Simulation summary

PET-OMat-S (machine-learned potential) run on ZnIrSrO5 (C2/c, no. 15), Cd dopant on a Zn site (Cd_{Zn}), 1 of 4 replaced finished: energy of substitution = 1.3 eV
PET-OMat-S+D3(BJ) (machine-learned potential) run on GaAuSe2 (Cc, no. 9), neutral Se vacancy (V_{Se}) (site 2 of 2), 32-atom supercell, referenced to the pure elements finished: defect formation enthalpy ΔH_f = 1.6 eV
PET-OMat-S (machine-learned potential) run on CuNi3Fe2 (P4/mmm, no. 123) finished: VRH shear modulus G = 76.20 GPa, polycrystalline Young's modulus (Hill) = 198.6 GPa, second-order elastic constant C11 = 296.2 GPa, second-order elastic constant C12 = 56.22 GPa, second-order elastic constant C13 = 141.6 GPa, second-order elastic constant C33 = 243.1 GPa
optPBE-vdW run on silver ferrite, film, in (001) orientation,, ≈10-Å-thick layer with the outermost Ag substituted by Na, indices in the ordered crystal's lattice basis finished: magnetization M = 0.5 Bohr magnetons per atom
r2SCAN run on UNa4O5 (I4/m, no. 87), neutral O vacancy (V_{O}) (5-fold site), simulation box of 40 atoms finished: cell spin magnetic moment = 1.999 μB, maximum local spin moment = 1.100 μB
r2SCAN run on β1-Cu3Al (Fm-3m), Li substituting for Cu (next to 4 Al and 4 Cu), 4.17% Li finished: lattice constant a = 5.787 angstrom, mean distance between the dopant and its 8 nearest neighbours = 2.525 angstrom, volumetric strain based on volume per atom = 0.276 %
HSE06 run on AuBa2O2I(11-20) slab (R-3m, no. 166), 4.3 Å thin film finished: surface energy σ = 0.3 J/m^2
r2SCAN+D3(BJ) run on Se3S5 (P1, no. 1) finished: computed electronic band gap = 1.3 eV
PBEsol run on BaSr3O8 (Pmm2) finished: volume per atom = 18 Å^3/atom
HISS+SOC run on VHfTaC3 (I4mm), (100) surface, 9.4 Å film (remark: doubtful: it includes the strain energy of another functional's geometry) finished: surface energy σ = 3.3 J/m^2
HSE06 run on SiC (R3m), sheet, 2 layers (remark: doubtful) finished: ionisation energy = 5.3 eV [lab value: SiC (phase not stated): ionisation energy 6.5 eV (approximate value)]
MACE-MPA-0 (machine-learned potential) run on La2Y2Ge2O (I4/mmm) finished: VRH shear modulus G = 38.99 GPa, polycrystalline Young's modulus (Hill) = 96.16 GPa, second-order elastic constant C11 = 130.3 GPa, second-order elastic constant C12 = 39.80 GPa, second-order elastic constant C13 = 22.69 GPa, second-order elastic constant C33 = 113.4 GPa